Computed values

Task: estimate the DFT-r2SCAN result for Al₃RhTi₁₂ in P4/mmm, tetragonal.
Answer: E_form -0.3 eV per atom